Computed values

r2SCAN ΔSCF on r2SCAN+rVV10 geometries gives a C atom (in a molecule with no bond to the surface; bonded to 2 H and 2 C; one of 2 alike) of intact adsorbed tricarbonyl(1,3-cyclohexadiene)ruthenium on hydroxylated α-Al2O3(0001), with 15.3 bridging OH per nm² (coverage 0.73 per nm²) (remark: not checked against measurements) a core-level C 1s binding-energy shift (relative to C bonded to 2 H and 2 C in gaseous Ru(chd)(CO)3) of -0.79 eV, an initial-state part of the C 1s shift (relative to C bonded to 2 H and 2 C in gaseous Ru(chd)(CO)3) of -0.19 eV and a final-state (screening) part of the C 1s shift (relative to C bonded to 2 H and 2 C in gaseous Ru(chd)(CO)3) of -0.60 eV.

RPBE ΔSCF on r2SCAN+rVV10 geometries gives a C atom (in C5HF4O2; bonded to 2 F and C; one of 2 alike) of reacted hexafluoroacetylacetone (enol) (split into C5HF4O2 (on Ti), 2 × F (on Ti) and H (on Ti)) on clean (0001) surface of titanium (coverage 0.84 per nm²) (remark: not checked against measurements; other products may be lower) a core-level C 1s binding-energy shift (relative to C bonded to 3 F and C in gaseous Hhfac, a mean over 2 such atoms, after adding the adsorbate-free surface's work function) of -6.00 eV.

r2SCAN ΔSCF on r2SCAN+rVV10 geometries predicts that a C atom (in C2H6Al; bonded to 3 H and Al; one of 2 alike) of the adsorbed product of the step O-H* + AlMe3 → O-AlMe2* + CH4 on hydroxylated rutile SnO2(110) slab, 4.7 terminal OH and 4.7 μ-OH per nm² (coverage 0.78 per nm²) (remark: not checked against measurements; the product may have lower forms) has a C 1s binding energy shift relative to C bonded to 3 H and Al in gas-phase trimethylaluminum of -1.41 eV, an initial-state contribution to the C 1s core-level shift relative to C bonded to 3 H and Al in gas-phase AlMe3 of -0.36 eV and a screening contribution to the C 1s CLS relative to gas-phase trimethylaluminum (C bonded to 3 H and Al) of -1.05 eV.

PBEsol ΔSCF on r2SCAN+rVV10 geometries gives a C atom (in C2H6N; bonded to 3 H and N, and to La of the surface; C-N 1.47 Å, C-surface La 3.06 Å) of the adsorbed product of the step Hf(NMe2)4 → Hf(NMe2)3* + NMe2* on bare hexagonal La2O3(0001) (coverage 0.83 per nm²) (remark: not checked against measurements; the product may have lower forms; a little less sure, as it converged slowly) a C 1s binding-energy shift relative to gas-phase Hf(NMe2)4 (C bonded to 3 H and N), averaged over 8 atoms of this kind of -1.14 eV.

HSE06 ΔSCF on r2SCAN+rVV10 geometries gives a C atom (bonded to 3 H and C; one of 2 alike) of intact adsorbed AlMe2(OiPr) on clean (0001) surface of β-Si3N4 (coverage 0.67 per nm²) (remark: not checked against measurements; the surface is metastable, as it has a lower form; at best metastable, as a reacted form is lower) a C 1s ΔBE relative to C bound to 3 H and C in gas-phase DMAI of 0.78 eV.

r2SCAN ΔSCF on r2SCAN+rVV10 geometries gives a C atom (bonded to 3 H and C; one of 2 alike) of intact adsorbed iPrOH on monoclinic HfO2(-111) fluorinated to 18.3 F atoms/nm² (coverage 0.76 per nm²) (remark: not checked against measurements; the surface is metastable, as it has a lower form; a bond of the surface opens) a C 1s CLS referenced to C bonded to 3 H and C in the free iPrOH molecule, mean of 2 such atoms of 0.40 eV, an initial-state part of the C 1s shift (relative to C bonded to 3 H and C in gaseous iPrOH, a mean over 2 such atoms) of 1.33 eV and a final-state (screening) part of the C 1s shift (relative to C bonded to 3 H and C in gaseous iPrOH, a mean over 2 such atoms) of -0.93 eV.

r2SCAN ΔSCF on r2SCAN+rVV10 geometries predicts that a C atom (in C5H5Mg; bonded to H, 2 C and Mg; one of 5 alike) of the adsorbed product of the step O-H* + MgCp2 → O-Mg(C5H5)* + CpH on hydroxylated wurtzite ZnO(10-10) slab with surface densities of 3.0 terminal OH, 3.0 bridging OH and 3.0 H2O per nm² (coverage 0.75 per nm²) (remark: not checked against measurements; the product may have lower forms) has a shift in carbon 1s binding energy from that of carbon bonded to H, 2 C and Mg in gaseous bis(cyclopentadienyl)magnesium of -1.70 eV, a ΔEIS(C 1s) vs. C bonded to H, 2 C and Mg in gaseous MgCp2 of -0.69 eV and a ΔEFS(C 1s) relative to C bonded to H, 2 C and Mg in gaseous Mg(C5H5)2 of -1.01 eV.

r2SCAN ΔSCF on r2SCAN+rVV10 geometries predicts that a C atom (bonded to H and 2 C, and to Mo of the surface; C-C 1.44 to 1.45 Å, C-surface Mo 2.61 Å) of intact adsorbed NiCp2 on clean (110) surface of molybdenum (coverage 0.89 per nm²) (remark: not checked against measurements; partly dissociated, with a bond stretched by over 18%; at best metastable, as a reacted form is lower) has an EB(C 1s) + Φ(adsorbate-free surface) − EB(C 1s of C bonded to 4 H in gas-phase CH4) of -1.75 eV, an initial-state C 1s binding energy shift (vs. C bound to 4 H in gaseous CH4, work function of the adsorbate-free surface added) of 2.50 eV and a final-state (FS) term of the C 1s CLS (ref. C bound to 4 H in CH4 gas, adsorbate-free surface WF added) of -4.25 eV.

HSE06 ΔSCF on r2SCAN+rVV10 geometries gives a C atom (in C2H5; bonded to 3 H and C) of reacted AlEt3 (split into C4H10Al (on Al and N) and C2H5 (on Al)) on clean AlN(10-10) surface (coverage 1.08 per nm²) (remark: not checked against measurements; other products may be lower) an EB(C 1s) − EB(C 1s of C bonded to 3 H and C in gaseous AlEt3) of -0.72 eV.

r2SCAN ΔSCF on r2SCAN+rVV10 geometries predicts that a C atom (in C2H5Ga; bonded to 2 H, C and Ga) of reacted GaEt3 (split into C2H5Ga (on Ta), C2H5 (on Ta), C2H4 (on Ta) and H (on Ta)) on clean (110) surface of tantalum (coverage 0.81 per nm²) (remark: not checked against measurements; other products may be lower; a charge-transfer final state, so the main line may lie higher) has a core-level C 1s binding-energy shift (relative to C bonded to 2 H, C and Ga in gaseous GaEt3, after adding the adsorbate-free surface's work function) of -0.78 eV and a final-state (screening) part of the C 1s shift (relative to C bonded to 2 H, C and Ga in gaseous GaEt3, after adding the adsorbate-free surface's work function) of -2.04 eV.

r2SCAN ΔSCF on r2SCAN+rVV10 geometries gives a C atom (in C2H6ClSi; bonded to 3 H and Si; one of 2 alike) of reacted SiMe2Cl2 (split into C2H6ClSi (on Ir and O) and Cl (on Ir)) on O-covered Ir(111) (0.25 ML, fcc sites, 2×2) (coverage 0.98 per nm²) (remark: not checked against measurements; other products may be lower) a core-level C 1s binding-energy shift (relative to C bonded to 3 H and Si in gaseous SiMe2Cl2, after adding the adsorbate-free surface's work function) of -1.23 eV, an initial-state part of the C 1s shift (relative to C bonded to 3 H and Si in gaseous SiMe2Cl2, after adding the adsorbate-free surface's work function) of 0.46 eV and a final-state (screening) part of the C 1s shift (relative to C bonded to 3 H and Si in gaseous SiMe2Cl2, after adding the adsorbate-free surface's work function) of -1.69 eV.

all-electron r2SCAN ΔSCF on r2SCAN+rVV10 geometries gives a C atom (bonded to 2 H and 2 C; C-C 1.52 Å) of gaseous butanal (isolated molecule) a C 1s binding energy shift relative to C bonded to 4 H in gas-phase CH4 of 0.02 eV.

PBEsol ΔSCF on r2SCAN+rVV10 geometries gives a C atom (bonded to 3 H and C; one of 2 alike) of intact adsorbed iPrOH on bare Pt(111) (coverage 0.94 per nm²) (remark: not checked against measurements) a core-level C 1s binding-energy shift (relative to C bonded to 3 H and C in gaseous iPrOH, a mean over 2 such atoms, after adding the adsorbate-free surface's work function) of -0.82 eV.

HSE06 ΔSCF on r2SCAN+rVV10 geometries predicts that a C atom (bonded to 3 H and C; one of 8 alike) of intact adsorbed Zr(OiPr)4 on (101)-oriented α-cristobalite SiO2 with a single-silanol surface concentration of 4.9 × 10¹⁴ cm⁻² (coverage 0.61 per nm²) (remark: not checked against measurements; at best metastable, as a reacted form is lower) has a core-level C 1s binding-energy shift (relative to C bonded to 3 H and C in gaseous Zr(OiPr)4) of -0.16 eV.

PBEsol ΔSCF on r2SCAN+rVV10 geometries predicts that a C atom (in C6H16HfN2; bonded to 3 H and C; 0.6 Å below the adsorbate-free surface's top heavy atom) of the adsorbed product of the step O-H* + O-Hf(NEtMe)3* → (O)2Hf(NEtMe)2* + HNEtMe (earlier: Hf(NEtMe)4 binds at O-H and loses NEtMe as HNEtMe) on amorphous InGaZnO4 surface with OH at an areal density of 6.9 nm⁻² (coverage 0.86 per nm²) (remark: not checked against measurements; one small patch, and a learned potential made the glass; the surface is metastable, as it has a lower form; the product may have lower forms) has a shift in C 1s binding energy from that of C bonded to 3 H and another C in tetrakis(ethylmethylamino)hafnium vapour of -0.66 eV.

r2SCAN ΔSCF gives Be(Si)–H(i) in 4H-silicon carbide (P63mc, no. 186) (4H polytype, charge -1, on the Si site with 4 C at 1.89 to 1.90 Å, atom: C with 1 H at 1.08 Å and 3 Si at 1.86 Å, 1.1 Å from the defect) (remark: such values missed their lab check; it made C-H's shift too negative) a carbon 1s core-electron binding energy minus its value at the same site in the defect-free lattice of -0.23 eV and a C 1s XPS chemical shift vs. the mean of all carbon sites in the defect-free crystal of -0.25 eV.

r2SCAN ΔSCF on r2SCAN+rVV10 geometries gives a C atom (in C6H18HfN3; bonded to 3 H and N; one of 6 alike) of the adsorbed product of the step S-H* + Hf(NMe2)4 → S-Hf(NMe2)3* + HNMe2 on SH- and H-passivated Ge(100)-2×1 (one of each per dimer, SH lining one side of the row and H the other) (coverage 0.78 per nm²) (remark: not checked against measurements; the product may have lower forms) a C 1s binding-energy shift relative to gas-phase Hf(NMe2)4 (C bonded to 3 H and N), averaged over 8 atoms of this kind of -0.07 eV, an initial-state part of the C 1s shift relative to C bonded to 3 H and N in gaseous Hf(NMe2)4, a mean over 8 such atoms of 0.82 eV and a final-state relaxation contribution to the C 1s BE shift with respect to C bonded to 3 H and N in the gas-phase tetrakis(dimethylamido)hafnium molecule, averaged over 8 such atoms of -0.89 eV.

PBEsol ΔSCF on HSE06 geometries predicts that a C atom (bonded to 1 H at 1.11 Å and 3 Si at 1.88 to 1.91 Å; bonded to the added H; 0.6 Å into the 4H-SiC from the interface at the Si face (0001) of 4H-SiC) at Al on Si's site with added H (charge 0; 1.5 Å into the 4H-SiC from the interface at the Si face (0001) of 4H-SiC) in a stack of nitrided SiO2 on the (0001) and (000-1) faces of 4H-SiC (remark: atoms' shifts narrowly missed their lab check; one small model of the interface) has a shift in the carbon 1s core-electron binding energy from its mean inside the pristine 4H-SiC of 0.62 eV, an initial-state contribution to the C 1s core-level shift relative to the mean line position inside defect-free 4H-SiC of 0.34 eV and a final-state contribution to the C 1s core-level shift relative to the mean line inside defect-free 4H-SiC of 0.28 eV.

HSE06 ΔSCF on r2SCAN+rVV10 geometries gives a C atom (bonded to 3 H and C; one of 2 alike) of intact adsorbed Ru(EtCp)2 on hydroxylated (-111) surface of monoclinic ZrO2 with 4.5 bridging OH groups per nm² (coverage 0.75 per nm²) (remark: not checked against measurements) a core-level C 1s binding-energy shift (relative to C bonded to 3 H and C in gaseous Ru(EtCp)2) of -0.39 eV.

HSE06 ΔSCF on r2SCAN+rVV10 geometries predicts that a C atom (bonded to H, C and N; one of 2 alike) of intact adsorbed pyridine on clean Si(111) 2×2, adatom/rest-atom reconstructed (coverage 0.65 per nm²) (remark: not checked against measurements; the real surface's full reconstruction is left out; less sure, as electrons probably drifted into a level that the hole pulls down) has a C 1s core-level shift relative to the C bonded to H, N and C in gas-phase pyridine of -1.74 eV.

r2SCAN ΔSCF on r2SCAN+rVV10 geometries predicts that a C atom (bonded to H and 2 C, and to C of the surface; one of 3 alike) of intact adsorbed pyridine on bare diamond(100), with symmetric dimers (2×1) (coverage 0.99 per nm²) (remark: not checked against measurements) has a shift in C 1s binding energy relative to C with H and 2 C neighbours in gas-phase pyridine, averaged over 3 such atoms of -0.25 eV, an initial-state part of the C 1s shift (relative to C bonded to H and 2 C in gaseous pyridine, a mean over 3 such atoms) of 1.25 eV and a final-state (screening) part of the C 1s shift (relative to C bonded to H and 2 C in gaseous pyridine, a mean over 3 such atoms) of -1.50 eV.

RPBE ΔSCF on r2SCAN+rVV10 geometries predicts that a C atom (bonded to 2 C and N, and to Cu of the surface) of intact adsorbed aniline on clean (100) surface of copper (coverage 0.99 per nm²) (remark: not checked against measurements) has a core-level C 1s binding-energy shift (relative to C bonded to N and 2 C in gaseous aniline, after adding the adsorbate-free surface's work function) of -1.09 eV.

PBEsol ΔSCF on r2SCAN+rVV10 geometries predicts that a C atom (in C12H13Ru; bonded to H, 2 C and Ru, and to Ru of the surface) of reacted (benzene)(1,3-cyclohexadiene)ruthenium (split into C12H13Ru (on Al and Ru) and H (on Ru)) on clean RuAl(110) surface (coverage 1.00 per nm²) (remark: not checked against measurements; other products may be lower) has a core-level C 1s binding-energy shift (relative to C bonded to H, 2 C and Ru in gaseous Ru(C6H6)(chd), C-C 1.42 to 1.43 Å, C-Ru 2.13 Å, after adding the adsorbate-free surface's work function) of -0.26 eV.

PBEsol ΔSCF on r2SCAN+rVV10 geometries predicts that a C atom (in C8H10O2Ru; bonded to 3 C and Ru; one of 2 alike) of the adsorbed product of the step Ru(dmbd)(CO)3 → Ru(dmbd)(CO)2* + CO* (dmbd = 2,3-dimethylbutadiene) on clean (110) surface of tungsten (coverage 0.88 per nm²) (remark: not checked against measurements; the product may have lower forms; a charge-transfer final state, so the main line may lie higher) has a core-level C 1s binding-energy shift (relative to C bonded to 3 C and Ru in gaseous Ru(dmbd)(CO)3, after adding the adsorbate-free surface's work function) of -1.39 eV.